Simulation summary

Sr2Pt4NiSi3 (space group P-4m2), neutral Si vacancy (5-fold site), 30-atom cell by DFT-LDA → density of states within about 0.4 eV of the Fermi level 0.657 states/eV per atom
Fe7Al4Ge6 (space group Im-3m) by PBEsol+DMFT → largest lasting moment of a d shell in the paramagnet 1.048 μB, largest instantaneous moment of a d shell 1.907 μB
Ca2YZn3 (space group P4/mmm, no. 123), (110) slab, 10.1 Å film by r2SCAN meta-GGA → work function 3.27 eV
MgCdTeS (space group Cm, no. 8) by SOGGA (remark: doubtful) → hole mass (harmonic mean over directions) 0.601 m_e
Hf2Ge (space group I4/mcm, no. 140), beryllium on the germanium site (BeGe), 1 in 8 by rev-vdW-DF2 (remark: doubtful: it includes the strain energy of another functional's geometry) → substitution energy 1.61 eV
Nb2Mo2CN3 (space group P2/m), P substituting for N (site 2 of 3), 1 in 12 by DFT-LDA → density of states within about 0.4 eV of the Fermi level 0.327 states/eV per atom
UCuGa (space group P63/mmc, no. 194) by PET-OMat-S (machine-learned potential) → volume 17.7 Å³ per atom
A15 niobium-tin (space group Pm-3n, no. 223), germanium on the tin site (GeSn), 1 in 8 by r2SCAN+rVV10+SOC → substitution energy -0.37 eV
cubic antiperovskite Ca3GeO (space group Pm-3m), W substituting for Ca, 1 in 24 by mBEEF (remark: doubtful: it includes the strain energy of another functional's geometry) → substitution energy 5.90 eV
cobalt digermanide (CoGe2) (space group C2/m, no. 12), (100) slab, 3.6 Å film by r2SCAN meta-GGA → work function 4.21 eV
Ta5Mo (space group Cmmm) by GGA-PBEsol → volume 17.2 Å³ per atom
Ti5In2N3 (space group R-3m, no. 166), thallium on the indium site (TlIn), 1 in 8 by DFT-LDA (remark: doubtful: it includes the strain energy of another functional's geometry) → substitution energy 0.43 eV
Al3PAsSb (space group C2221, no. 20) by DSH → theoretical widest gap near the Fermi level 1.891 eV, theoretical gap between filled and empty levels 1.891 eV
ZrIrCu (space group Cmcm, no. 63), (100) slab, 8.4 Å film by HSE06 hybrid DFT → work function 4.28 eV
zinc oxide (ZnO) (space group Pbca, no. 61), (010) slab, 9.6 Å film by HSE06 hybrid DFT → ionization potential 6.85 eV [observed: ZnO (P63mc): ionisation energy 7.92 eV]
Ta4WC5, (100) film, about 14 Å thick ({211} on the underlying cubic axes), with V for the outermost Ta by HSE06 hybrid DFT → theoretical band gap 0.00 eV